Computed values

* α-quartz silicon dioxide [P3_221], Si-site C, total magnetic moment 1 μB for q = +1 and 0 μB for q = 0: DFT (r2SCAN) (remark: such values missed their lab check) structural relaxation energy of the q = 0 state from the atomic positions of the q = +1 state 2.68 eV
* baddeleyite-type hafnium dioxide, La–vacancy defect pair (La_Hf–V_O), O sublattice position coordinated by 3 Hf atoms, mean separation 2.08 Å, total spin magnetization 0 μB (charge state -1), 1 μB (charge state -2): DD-r2SCAN (remark: such values missed their lab check) structural relaxation energy of the q = -1 state from the atomic positions of the q = -2 state 0.86 eV, Huang–Rhys factor on the q = -1 potential energy surface, starting from the q = -2 structure 21, effective mode energy in charge state -1, one-dimensional -1/-2 configuration coordinate 32 meV, structural relaxation energy of the q = -2 state from the atomic positions of the q = -1 state 0.78 eV, Huang–Rhys factor on the q = -2 potential energy surface, starting from the q = -1 structure 19, effective mode energy in charge state -2, one-dimensional -1/-2 configuration coordinate 31 meV
* wurtzite GaN [P63mc], vacancy of Ga next to a vacancy of N, net spin 1 μB at charge -1 and 0 μB at charge -2: DD-r2SCAN (remark: such values missed their lab check) structural relaxation energy of the q = -1 state from the atomic positions of the q = -2 state 0.60 eV, Huang–Rhys factor on the q = -1 potential energy surface, starting from the q = -2 structure 14, effective mode energy in charge state -1, one-dimensional -1/-2 configuration coordinate 37 meV, structural relaxation energy of the q = -2 state from the atomic positions of the q = -1 state 0.67 eV, Huang–Rhys factor on the q = -2 potential energy surface, starting from the q = -1 structure 15, effective mode energy in charge state -2, one-dimensional -1/-2 configuration coordinate 40 meV
* β-trisilicon tetranitride, Si-site P, total magnetic moment 0 μB for q = +1 and 1 μB for q = 0: hybrid DFT (HSE06) (remark: one charge is never the lowest (negative U); such values missed their lab check) structural relaxation energy of the q = +1 state from the atomic positions of the q = 0 state 1.96 eV, Huang–Rhys factor on the q = +1 potential energy surface, starting from the q = 0 structure 30, effective mode energy in charge state +1, one-dimensional +1/0 configuration coordinate 61 meV, effective mode energy in charge state 0, one-dimensional +1/0 configuration coordinate 55 meV, photoluminescence linewidth at 0 K for recombination of a valence-band hole with the defect in charge state 0 0.87 eV
* diamond cubic Si [Fd-3m], Pt on Si's site next to Sn on Si's site, net spin 1 μB at charge +1 and 0 μB at charge 0: DD-r2SCAN (remark: the spin is unsure; such values missed their lab check) structural relaxation energy of the q = +1 state from the atomic positions of the q = 0 state 0.14 eV, Huang–Rhys factor on the q = +1 potential energy surface, starting from the q = 0 structure 9.4, effective mode energy in charge state +1, one-dimensional +1/0 configuration coordinate 15 meV, structural relaxation energy of the q = 0 state from the atomic positions of the q = +1 state 0.16 eV, Huang–Rhys factor on the q = 0 potential energy surface, starting from the q = +1 structure 9.9, effective mode energy in charge state 0, one-dimensional +1/0 configuration coordinate 16 meV